Calculated properties

* Q³ α-cristobalite SiO₂(101) surface (4.9 SiOH nm⁻²), band of the antisymmetric N-C stretch of CH3 bonded to N (mixed with the rock of CH3 bonded to N; one mode per cell) at the reacting site after the step O-H* + SiMe2(NMe2)2 → O-SiMe2(NMe2)* + HNMe2, 1.6 nm² surface cell: r2SCAN+rVV10 (remark: not checked against measurements; the product may have lower forms) absolute IR intensity A per cell (E-field perpendicular to the surface) 2.2 km/mol